Calculated properties

When F on O's site next to Zr on Hf's site in HfO2 (space group Pca21) (in its lowest form at each charge) is calculated with DFT-HSE06 (remark: the supercell may bias an open shell's anisotropy; not checked against measurements), the ΔE^f (q = 0, hydrostatic, ΔV/V_0 = -1.5%) is 73 meV, the ΔE^f (q = 0, hydrostatic, ΔV/V_0 = +1.5%) is -70 meV, the strain-induced shift in formation energy under -2% in-plane biaxial strain on (001), charge state q = 0 is 76 meV, the strain-induced shift in formation energy under +2% in-plane biaxial strain on (001), charge state q = 0 is -86 meV, the formation energy relative to the unstrained crystal at -1% strain under [100] uniaxial stress, defect charge 0 is -4 meV and the formation energy relative to the unstrained crystal at +1% strain under [100] uniaxial stress, defect charge 0 is 3 meV.
When F on O's site next to a vacancy of O in hexagonal La2O3 (space group P-3m1) (in its lowest form at each charge) is calculated with DFT-HSE06 (remark: the spin is unsure; the supercell may bias an open shell's anisotropy; not checked against measurements), the E_f(strained) − E_f(unstrained) for q = -3 at E_F = E_VBM, hydrostatic ΔV/V_0 = -1.5% is 144 meV, the E_f(strained) − E_f(unstrained) for q = -3 at E_F = E_VBM, hydrostatic ΔV/V_0 = +1.5% is -168 meV, the ΔE_form (-2% biaxial strain, (001) plane, q = -3, E_F at VBM) is 352 meV, the ΔE_form (+2% biaxial strain, (001) plane, q = -3, E_F at VBM) is -754 meV, the ΔE_form (-1% strain, uniaxial stress ∥ [100], q = -3, E_F at VBM, most stable orientation) is -70 meV and the ΔE_form (+1% strain, uniaxial stress ∥ [100], q = -3, E_F at VBM, most stable orientation) is -101 meV.
We ran DFT-HSE06 on a defect pair of Zn substituting for Ga and H at an interstitial site in hexagonal gallium nitride (most stable configuration of each charge state) (remark: not checked against measurements) and found that its ΔE^f (q = 0, hydrostatic, ΔV/V_0 = -1.5%) is 132 meV, its ΔE^f (q = 0, hydrostatic, ΔV/V_0 = +1.5%) is -130 meV, its strain-induced shift in formation energy under -2% in-plane biaxial strain on (001), charge state q = 0 is 186 meV, its strain-induced shift in formation energy under +2% in-plane biaxial strain on (001), charge state q = 0 is -179 meV, its formation energy relative to the unstrained crystal at -1% strain under [100] uniaxial stress, defect charge 0 is 30 meV and its formation energy relative to the unstrained crystal at +1% strain under [100] uniaxial stress, defect charge 0 is -32 meV.
We ran DFT-HSE06 on a defect pair of Al on a lattice site and Zn on a lattice site in diamond cubic silicon (most stable configuration of each charge state) and found that its ΔE^f (q = 0, hydrostatic, ΔV/V_0 = -1.5%) is 84 meV, its ΔE^f (q = 0, hydrostatic, ΔV/V_0 = +1.5%) is -90 meV, its ΔE_f at -2% biaxial strain in the (001) plane, lowest-energy defect orientation, q = 0 is -13 meV, its ΔE_f at +2% biaxial strain in the (001) plane, lowest-energy defect orientation, q = 0 is -244 meV, its formation energy at -1% strain under [110] uniaxial stress relative to the unstrained crystal, charge state 0, energetically most favourable orientation is -30 meV and its formation energy at +1% strain under [110] uniaxial stress relative to the unstrained crystal, charge state 0, energetically most favourable orientation is -111 meV.
When a defect pair of C substituting for O and Ge substituting for Al in corundum (alumina) (most stable configuration of each charge state) is calculated with DFT-HSE06 (remark: the supercell may bias an open shell's anisotropy; not checked against measurements), the ΔE^f (q = 0, hydrostatic, ΔV/V_0 = -1.5%) is 170 meV, the ΔE^f (q = 0, hydrostatic, ΔV/V_0 = +1.5%) is -165 meV, the strain-induced shift in formation energy under -2% in-plane biaxial strain on (001), charge state q = 0 is 393 meV, the strain-induced shift in formation energy under +2% in-plane biaxial strain on (001), charge state q = 0 is -388 meV, the formation energy at -1% strain under [100] uniaxial stress relative to the unstrained crystal, charge state 0, energetically most favourable orientation is 53 meV and the formation energy at +1% strain under [100] uniaxial stress relative to the unstrained crystal, charge state 0, energetically most favourable orientation is -85 meV.
When Pb substituting for Zn in wurtzite zinc oxide (space group P63mc) (most stable configuration of each charge state) is calculated with DFT-HSE06 (remark: not checked against measurements), the E_f(strained) − E_f(unstrained) for q = +2 at E_F = E_VBM, hydrostatic ΔV/V_0 = -1.5% is 207 meV, the E_f(strained) − E_f(unstrained) for q = +2 at E_F = E_VBM, hydrostatic ΔV/V_0 = +1.5% is -203 meV, the ΔE_form (-2% biaxial strain, (001) plane, q = +2, E_F at VBM) is 381 meV, the ΔE_form (+2% biaxial strain, (001) plane, q = +2, E_F at VBM) is -422 meV, the change in defect formation energy at -1% strain under uniaxial stress along [100], charge state +2, Fermi level at the VBM is 89 meV and the change in defect formation energy at +1% strain under uniaxial stress along [100], charge state +2, Fermi level at the VBM is -26 meV.
We ran DFT-HSE06 on Be on Al's site next to S on N's site in wurtzite AlN (space group P63mc) (in its lowest form at each charge) (remark: not checked against measurements) and found that its ΔE^f (q = 0, hydrostatic, ΔV/V_0 = -1.5%) is 133 meV, its ΔE^f (q = 0, hydrostatic, ΔV/V_0 = +1.5%) is -132 meV, its strain-induced shift in formation energy under -2% in-plane biaxial strain on (001), charge state q = 0 is 269 meV, its strain-induced shift in formation energy under +2% in-plane biaxial strain on (001), charge state q = 0 is -278 meV, its formation energy at -1% strain under [100] uniaxial stress relative to the unstrained crystal, charge state 0, energetically most favourable orientation is 30 meV and its formation energy at +1% strain under [100] uniaxial stress relative to the unstrained crystal, charge state 0, energetically most favourable orientation is -58 meV.
We ran DFT-HSE06 on a defect pair of F substituting for O and a La vacancy in rhombohedral lanthanum aluminate (space group R-3c) (most stable configuration of each charge state) (remark: rough, as the host's stress is far from linear; the supercell may bias an open shell's anisotropy; not checked against measurements) and found that its E_f(strained) − E_f(unstrained) for q = -1 at E_F = E_VBM, hydrostatic ΔV/V_0 = -1.5% is -11 meV, its E_f(strained) − E_f(unstrained) for q = -1 at E_F = E_VBM, hydrostatic ΔV/V_0 = +1.5% is 3 meV, its ΔE_form (+2% biaxial strain, (001) plane, q = -1, E_F at VBM) is -73 meV and its ΔE_form (-1% strain, uniaxial stress ∥ [100], q = -1, E_F at VBM, most stable orientation) is -95 meV.
We ran DFT-HSE06 on a defect pair of S substituting for O and S substituting for O in monoclinic gallium oxide (most stable configuration of each charge state) (remark: not checked against measurements) and found that its E_f(strained) − E_f(unstrained) for q = +2 at E_F = E_VBM, hydrostatic ΔV/V_0 = -1.5% is 331 meV, its E_f(strained) − E_f(unstrained) for q = +2 at E_F = E_VBM, hydrostatic ΔV/V_0 = +1.5% is -326 meV, its ΔE_form (-2% biaxial strain, (001) plane, q = +2, E_F at VBM) is 382 meV, its ΔE_form (+2% biaxial strain, (001) plane, q = +2, E_F at VBM) is -162 meV, its change in defect formation energy at -1% strain under uniaxial stress along [100], charge state +2, Fermi level at the VBM is -7 meV and its change in defect formation energy at +1% strain under uniaxial stress along [100], charge state +2, Fermi level at the VBM is 10 meV.
When a defect pair of Zr substituting for Si and an O vacancy in quartz (silica) (space group P3221) (most stable configuration of each charge state) is calculated with DFT-HSE06 (remark: not checked against measurements), the ΔE^f (q = 0, hydrostatic, ΔV/V_0 = -1.5%) is 54 meV, the ΔE^f (q = 0, hydrostatic, ΔV/V_0 = +1.5%) is -54 meV, the strain-induced shift in formation energy under -2% in-plane biaxial strain on (001), charge state q = 0 is 126 meV, the strain-induced shift in formation energy under +2% in-plane biaxial strain on (001), charge state q = 0 is -140 meV, the formation energy at -1% strain under [100] uniaxial stress relative to the unstrained crystal, charge state 0, energetically most favourable orientation is -4 meV and the formation energy at +1% strain under [100] uniaxial stress relative to the unstrained crystal, charge state 0, energetically most favourable orientation is -71 meV.
We ran DFT-HSE06 on a defect pair of Hf substituting for In and N substituting for O in cubic indium oxide (most stable configuration of each charge state) (remark: not checked against measurements) and found that its ΔE^f (q = 0, hydrostatic, ΔV/V_0 = -1.5%) is 10 meV, its ΔE^f (q = 0, hydrostatic, ΔV/V_0 = +1.5%) is -8 meV, its ΔE_f at -2% biaxial strain in the (001) plane, lowest-energy defect orientation, q = 0 is 0 meV, its ΔE_f at +2% biaxial strain in the (001) plane, lowest-energy defect orientation, q = 0 is -30 meV, its formation energy at -1% strain under [110] uniaxial stress relative to the unstrained crystal, charge state 0, energetically most favourable orientation is -6 meV and its formation energy at +1% strain under [110] uniaxial stress relative to the unstrained crystal, charge state 0, energetically most favourable orientation is -11 meV.
When a defect pair of Ga substituting for Si and F at an interstitial site in 4H-silicon carbide (space group P63mc) (most stable configuration of each charge state) is calculated with DFT-HSE06 (remark: not checked against measurements), the ΔE^f (q = 0, hydrostatic, ΔV/V_0 = -1.5%) is 312 meV, the ΔE^f (q = 0, hydrostatic, ΔV/V_0 = +1.5%) is -305 meV, the strain-induced shift in formation energy under -2% in-plane biaxial strain on (001), charge state q = 0 is 396 meV, the strain-induced shift in formation energy under +2% in-plane biaxial strain on (001), charge state q = 0 is -384 meV, the formation energy at -1% strain under [100] uniaxial stress relative to the unstrained crystal, charge state 0, energetically most favourable orientation is 67 meV and the formation energy at +1% strain under [100] uniaxial stress relative to the unstrained crystal, charge state 0, energetically most favourable orientation is -94 meV.